Calculated properties

5-layer stack of MoS2 in AbA CaC BcB CbC BcB stacking, sites lettered from the bottom, anions in capitals / rev-vdW-DF2 (remark: not checked against measurements) / vertical distance between the adjacent surface atomic planes of layers 1 and 2, counted from the bottom 3.017 Å / vertical distance between the adjacent surface atomic planes of layers 2 and 3, counted from the bottom 3.017 Å / vertical distance between the adjacent surface atomic planes of layers 3 and 4, counted from the bottom 3.041 Å / vertical distance between the adjacent surface atomic planes of layers 4 and 5, counted from the bottom 3.042 Å
wurtzite GaN, As_Ga, neutral / r2SCAN meta-GGA / on-site spring constant k_min of arsenic in the most compliant direction 15.8 eV/Å² / on-site force constant of As along the intermediate principal axis 15.8 eV/Å² / on-site force constant of As along the stiffest direction 20.2 eV/Å²
beta-Si3N4, V_N–O_N pair, charge -1, spin 1/2, on the N site with 3 Si at a mean 1.73 Å and the N site with 3 Si at a mean 1.74 Å, about Cs symmetry, nucleus: N with 3 Si at 1.72 to 1.78 Å, 3.28 Å from the atom with the most spin, mean of 2 alike / PBEsol on HSE06 geometries / isotropic part of the nitrogen-14 hyperfine tensor 7.75 MHz / ¹⁴N anisotropic hyperfine constant b (A∥ = a + 2b) 1.10 MHz / ¹⁴N nuclear quadrupole coupling constant -2.30 MHz / Voronoi atomic spin population ρ 0.030 electrons
AlH2(EtCp) adsorbed on Al/Ni-terminated NiAl(110) / RPBE//rev-vdW-DF2 (remark: the same calculation in rev-vdW-DF2 missed its lab check on binding energies; some starts fell apart, so it may be short-lived) / adsorption Gibbs free energy ΔG_ads(T, p) at T = 200 °C and p = 10 Pa, harmonic approximation 0.10 eV / adsorption Gibbs free energy ΔG_ads(T, p) at T = 300 °C and p = 10 Pa, harmonic approximation 0.37 eV / adsorption Gibbs free energy ΔG_ads(T, p) at T = 400 °C and p = 10 Pa, harmonic approximation 0.64 eV